First-principles data

DFT (r2SCAN) predicts that tetragonal FePt6Rh (P4/mmm) has a size of the spin moment per iron atom with spin-orbit interaction included of 3.52 μB, a size of the spin moment per rhodium atom with spin-orbit interaction included of 0.66 μB, a size of the spin moment per platinum atom with spin-orbit interaction included of 0.36 μB and a total spin moment M_spin with spin–orbit coupling (SOC) of 6.14 μB per formula unit.

r2SCAN+U predicts that CoTaWO6 (P42nm) has a size of the spin moment per cobalt atom with spin-orbit interaction included of 2.59 μB and a size of the spin moment per tungsten atom with spin-orbit interaction included of 0.43 μB.

DFT (r2SCAN) gives Pb6AmF15 (R3m) a size of the spin moment per americium atom with spin-orbit interaction included of 5.34 μB and a total spin moment M_spin with spin–orbit coupling (SOC) of 5.83 μB per formula unit.

r2SCAN+rVV10 gives tetragonal NSb2Sr4 (I4/mmm) a size of the spin moment per nitrogen atom with spin-orbit interaction included of 0.37 μB and a total spin moment M_spin with spin–orbit coupling (SOC) of 0.41 μB per formula unit.

r2SCAN+U predicts that monoclinic Cl3F2Pu2 (C2/m) has a size of the spin moment per plutonium atom with spin-orbit interaction included of 4.65 μB and a total spin moment M_spin with spin–orbit coupling (SOC) of 10.72 μB per formula unit.

DFT (r2SCAN) gives cubic CrH6Ra2 (Fm-3m) a size of the spin moment per chromium atom with spin-orbit interaction included of 2.01 μB and a total spin moment M_spin with spin–orbit coupling (SOC) of 2.67 μB per formula unit.

DFT (r2SCAN) predicts that RuRh2Pt3 (P21/m) has a size of the spin moment per ruthenium atom with spin-orbit interaction included of 0.42 μB.

DFT (r2SCAN) gives Cs2Ac2IrO7 (R-3c) a size of the spin moment per iridium atom with spin-orbit interaction included of 1.11 μB.

DFT (r2SCAN) gives Ce3Pt4 (R-3) a size of the spin moment per cerium atom with spin-orbit interaction included of 0.79 μB and a total spin moment M_spin with spin–orbit coupling (SOC) of 2.63 μB per formula unit.

r2SCAN+rVV10 gives monoclinic Ce2PuRb2S6 (C2/m) a size of the spin moment per cerium atom with spin-orbit interaction included of 0.66 μB, a size of the spin moment per plutonium atom with spin-orbit interaction included of 4.36 μB and a total spin moment M_spin with spin–orbit coupling (SOC) of 5.82 μB per formula unit.

DFT (r2SCAN) predicts that tetragonal InPt6V (P4/mmm) has a size of the spin moment per vanadium atom with spin-orbit interaction included of 1.34 μB.

DFT (r2SCAN) predicts that monoclinic Na2O6OsSc (C2/m) has a size of the spin moment per osmium atom with spin-orbit interaction included of 0.16 μB.

r2SCAN+U predicts that monoclinic Ba2NpO6V (C2/m) has a size of the spin moment per neptunium atom with spin-orbit interaction included of 1.66 μB and a size of the spin moment per vanadium atom with spin-orbit interaction included of 1.47 μB.

DFT (r2SCAN) gives hexagonal Al3AuTi2 (P6_3/mmc) a size of the spin moment per titanium atom with spin-orbit interaction included of 0.65 μB and a total spin moment M_spin with spin–orbit coupling (SOC) of 1.63 μB per formula unit.

DFT (r2SCAN) gives Tl4MnIn3S8 (R-3m) a size of the spin moment per manganese atom with spin-orbit interaction included of 4.03 μB and a total spin moment M_spin with spin–orbit coupling (SOC) of 4.13 μB per formula unit.

DFT (r2SCAN) predicts that Ti3Nb3Bi2 (R32) has a size of the spin moment per titanium atom with spin-orbit interaction included of 0.38 μB and a total spin moment M_spin with spin–orbit coupling (SOC) of 1.64 μB per formula unit.